DFT results

formula & case & method & remark & result \\
\hline
SiClF_ads → SiCl_ads + F_ads on silicon-terminated CoSi2(111) & - & RPBE//rev-vdW-DF2 & - & forward activation barrier from the adsorbed reactant 0.96 eV \\
the reaction Ru(dmbd)(CO)3* → Ru(CO)3* + dmbd* on Ru(0001) precovered with 0.6 dmbd per nm² & 1.59 nm² cell, dmbd: 2,3-dimethylbutadiene & rev-vdW-DF2 & this method missed its lab check on clean surfaces' barriers; a ligand is bound by another atom than usual; DFT didn't follow the whole path & forward activation barrier from the adsorbed reactant 1.37 eV \\
decomposition of adsorbed Al(CH3)I2 to adsorbed AlI2 and adsorbed CH3 on the Cu(111) surface & - & RPBE//rev-vdW-DF2 & - & forward activation barrier from the adsorbed reactant 1.20 eV; TS energy vs. gas-phase reactant 0.34 eV \\
SiFCH3* → CH3* + SiF* on Si-terminated NbSi2(10-12) & - & rev-vdW-DF2 & this method missed its lab check & forward activation barrier from the adsorbed reactant 0.83 eV \\
CH2C(ads) → CHC(ads) + H(ads) on the Rh(111) surface & - & RPBE//rev-vdW-DF2 & - & forward activation barrier from the adsorbed reactant 1.34 eV \\
reaction Ir(C2H4)2(Cp)* → Ir(C2H4)2* + (Cp)* on Ir(211) & - & RPBE//rev-vdW-DF2 & it probably has a faster way to split; DFT didn't follow the whole path & forward activation barrier from the adsorbed reactant 0.46 eV; TS energy vs. gas-phase reactant -0.44 eV \\
the reaction N(CH3)2* → CH3NCH2* + H* on Al-terminated Al3Ti(110) & - & RPBE//rev-vdW-DF2 & - & forward activation barrier from the adsorbed reactant 1.48 eV \\
the reaction Si2H6* → 2 SiH3* on Si-terminated hexagonal MoSi2(10-11) & - & RPBE//rev-vdW-DF2 & the saddle is mainly another motion than the bond's breaking; the reactant is unbound in this method, so this means little & forward activation barrier from the adsorbed reactant 1.11 eV \\
the reaction cyclo[C(CH2CH3)CH2CH2CHCH]* → EtCpH* + H* on Ru/Si-terminated CsCl-type RuSi(110) & EtCpH: 1-ethylcyclopentadiene & RPBE//rev-vdW-DF2 & - & forward activation barrier from the adsorbed reactant 0.75 eV \\
the reaction CNH* → NH* + C* on Al/Rh-terminated RhAl(110) & - & rev-vdW-DF2 & this method missed its lab check & forward activation barrier from the adsorbed reactant 1.89 eV \\
decomposition of adsorbed CHNH2 to adsorbed NH2 and adsorbed CH on the Mo(110) surface & - & RPBE//rev-vdW-DF2 & - & forward activation barrier from the adsorbed reactant 0.59 eV \\
reaction Ti(N(CH3)2)(NH2)(Cp)* → Ti(N(CH3)2)Cp(NH)* + H* on N/Ti-terminated TiN(100) & - & r²SCAN+rVV10//rev-vdW-DF2 & the same calculation in rev-vdW-DF2 missed its lab check & forward activation barrier from the adsorbed reactant 0.97 eV \\
Ti(C2H4)(CH3)Cl2 dissociation into Ti(CH3)Cl2 and C2H4 on the Al-terminated (110) surface of γ-TiAl & - & RPBE//rev-vdW-DF2 & - & forward activation barrier from the adsorbed reactant 0.59 eV \\
the reaction HCN* → CH* + N* on Si-terminated MnP-type RhSi(011) (axes b < a < c) & - & r²SCAN+rVV10//rev-vdW-DF2 & the same calculation in rev-vdW-DF2 missed its lab check & forward activation barrier from the adsorbed reactant 2.43 eV; TS energy vs. gas-phase reactant 1.26 eV \\
CH2OH* → CH2* + OH* on Al-terminated Al3Ta(110) & - & r²SCAN+rVV10//rev-vdW-DF2 & the same calculation in rev-vdW-DF2 missed its lab check & forward activation barrier from the adsorbed reactant 0.78 eV \\
decomposition of adsorbed CHCHO to adsorbed HCO and adsorbed CH on the Co(0001) surface & - & optB88-vdW//rev-vdW-DF2 & the same calculation in rev-vdW-DF2 missed its lab check & forward activation barrier from the adsorbed reactant 0.73 eV \\
silicon loss from adsorbed SiCH3 (SiCH3* → CH3* + Si*) on the Co/Si-terminated CoSi(100) slab & - & RPBE//rev-vdW-DF2 & - & forward activation barrier from the adsorbed reactant 1.01 eV \\
C2H5_ads → CH3CH_ads + H_ads on silicon-terminated TaSi2(10-12) & - & optB88-vdW//rev-vdW-DF2 & the same calculation in rev-vdW-DF2 missed its lab check & forward activation barrier from the adsorbed reactant 0.77 eV \\
the reaction Al(CH3)2Cl2* → Al(CH3)Cl2* + CH3* on Al-terminated RuAl(100) & - & optB88-vdW//rev-vdW-DF2 & the same calculation in rev-vdW-DF2 missed its lab check & forward activation barrier from the adsorbed reactant 0.30 eV \\
the reaction CH2CO* → CH2* + CO* on W(110) & - & r²SCAN+rVV10//rev-vdW-DF2 & the same calculation in rev-vdW-DF2 missed its lab check & forward activation barrier from the adsorbed reactant 0.67 eV; TS energy vs. gas-phase reactant -2.64 eV \\
dissociation of adsorbed AlI3 into adsorbed AlI2 and I on the Al/Sc-terminated Al3Sc(111) surface & - & rev-vdW-DF2 & this method missed its lab check & forward activation barrier from the adsorbed reactant 0.19 eV; TS energy vs. gas-phase reactant -2.34 eV \\
the reaction Mo((CH3)3CN)* → Mo(CH3C(CH2)(CH3)N)* + H* on Mo/N-terminated β-Mo2N(001) & - & RPBE//rev-vdW-DF2 & the program warned about an electronic state & forward activation barrier from the adsorbed reactant 1.07 eV \\
decomposition of adsorbed NO to adsorbed atomic N and O on silicon-terminated PtSi(011) (b < a < c axis convention) & - & optB88-vdW//rev-vdW-DF2 & the same calculation in rev-vdW-DF2 missed its lab check & forward activation barrier from the adsorbed reactant 0.38 eV \\
CN_ad → Cad + N_ad on Al/Ni-terminated NiAl(110) & - & optB88-vdW//rev-vdW-DF2 & the same calculation in rev-vdW-DF2 missed its lab check & forward activation barrier from the adsorbed reactant 1.87 eV \\
CH2CH_ads → C2H2_ads + H_ads on silicon-terminated Mo5Si3(110) & - & rev-vdW-DF2 & this method missed its lab check; the barrier may be too low, as DFT didn't follow the whole path & forward activation barrier from the adsorbed reactant 0.70 eV \\
decomposition step of surface-bound cyclic C(CHCH)CHCHCHCH to cyclic C(CHC)CHCHCHCH plus adsorbed H on Ni(111) & - & optB88-vdW//rev-vdW-DF2 & the same calculation in rev-vdW-DF2 missed its lab check & forward activation barrier from the adsorbed reactant 0.61 eV \\
dissociation of adsorbed SiHCl3 into adsorbed SiCl3 and H on the Ni/Si-terminated NiSi(111) surface & - & rev-vdW-DF2 & this method missed its lab check & forward activation barrier from the adsorbed reactant 0.30 eV; TS energy vs. gas-phase reactant -0.11 eV \\
reaction Al(C2H5)2(Cp)* → Al(C2H5)(Cp)* + C2H5* on Al/Co-terminated CoAl(110) & - & rev-vdW-DF2 & this method missed its lab check; the program warned about an electronic state; the top lies below the separated reactants or products & forward activation barrier from the adsorbed reactant -0.03 eV; TS energy vs. gas-phase reactant -3.10 eV \\
SiN* dissociation to N* and Si* on the Al/Ir-terminated IrAl(110) surface & - & r²SCAN+rVV10//rev-vdW-DF2 & the same calculation in rev-vdW-DF2 missed its lab check & forward activation barrier from the adsorbed reactant 0.71 eV \\
dissociation of adsorbed HfHCl into adsorbed HfCl and H on the Hf/N-terminated HfN(100) surface & - & rev-vdW-DF2 & this method missed its lab check & forward activation barrier from the adsorbed reactant 1.41 eV \\
the reaction Si3H8* → SiH3SiH2SiH2* + H* on Sc/Si-terminated ScSi(010) (axes c < a < b) & - & RPBE//rev-vdW-DF2 & it probably has a faster way to split & forward activation barrier from the adsorbed reactant 0.09 eV; TS energy vs. gas-phase reactant -0.86 eV \\